First-principles data

r²SCAN + transition-state theory with r²SCAN vibrations predicts that Ru2Al3 in I4/mmm (0.2 at.% excess Ru) (remark: this method missed its lab check on diffusion in compounds; a lower path may exist; uses lower magnetic states in which it wasn't relaxed) has an Ea of Ru net-transport diffusivity (not tracer) at 300 °C, ∥ c of 3.82 eV, a log₁₀(Dc / cm² s⁻¹) for net Ru transport at 100 °C (non-tracer) of -52.7, a log₁₀(Dc / cm² s⁻¹) for net Ru transport at 300 °C (non-tracer) of -34.6, a log₁₀(Dc / cm² s⁻¹) for net Ru transport at 400 °C (non-tracer) of -29.7, a pre-exponential factor of the net-transport (non-tracer) diffusion coefficient of Ru along the c axis of 0.09 cm²/s and a c-axis diffusion activation volume of Ru for net transport, not tracer diffusion of 0.95 atomic volumes.